Crystal & Space group & Method & Drude relaxation time at 300 K [fs] & r2SCAN Ziman electron-phonon resistivity at 77 K, SOC-corrected where applicable [μΩ-cm] & Plasma energy ħω_p (r2SCAN) [eV] & Relative increase in electron-phonon resistivity with temperature at 300 K in r²SCAN (spin-orbit correction included, if any) [% per K] & Maximum-to-minimum directional resistivity ratio from r2SCAN with any spin-orbit coupling correction & ρ$_{ph}$(300 K) along the best-conducting direction (r2SCAN, SOC-corrected where applicable) [μΩ-cm] \\
\hline
NbCuSi2 & P4/nmm & DFT (r2SCAN) & 36.5 & 2.01 & 2.25 & 0.429 & 1.23 & 23.06 \\